DFT results

Task: estimate the PBEsol result for a (010) film of FeCo5 (about 10 Å thick).
Answer: magnetization M 1.81 Bohr magnetons per atom

Task: estimate the r²SCAN result for Co2Pt2Ni3 (space group R3m).
Answer: magnetization M 0.96 Bohr magnetons per atom

Q: What does BEEF-vdW give for RbMoBr6 (space group R-3m)?
A: The magnetization M is 0.12 Bohr magnetons per atom.

Q: What does PBEsol give for MnCo5Ga2 (space group I4/mmm)?
A: The magnetization M is 1.12 Bohr magnetons per atom.